DFT results

crystal  system  functional  remark  result
amorphous 2:3:1 indium-gallium-zinc oxide  O atom (neighbours Ga at 1.83 Å (which has 4 O), In at 2.11 Å (6 O), In at 2.19 Å (6 O)), no defects, quench #3, broadening = 1 eV, energy calibrated to expt. ZnO peak  LAK with a full core hole on r2SCAN geometries  not checked against measurements; a learned potential made the glass  oxygen K-edge photoabsorption cross section at peak 1 of 4 1.16 Mb; oxygen K-edge photoabsorption cross section at peak 2 of 4 0.79 Mb; O K-edge XANES peak cross-section (peak 3 of 4) 0.43 Mb; cross section at the 4th of 4 maxima in the O K-edge XANES 0.35 Mb
amorphous InGaZnO4 with 6.9 OH per nm²  band of the bend of OH bonded to Ga (the lower in wavenumber of 2 such; one mode per cell) at the reacting site before the step O-GaMe2* + H2O → O-GaMe(OH)* + CH4 (earlier: GaMe3 binds at O-H and loses Me as CH4), 1.2 nm² cell  GGA-PBEsol  such values missed their lab check in r2SCAN+rVV10; one small patch, and a learned potential made the glass; noisy force constants  harmonic frequency ω 810 cm^-1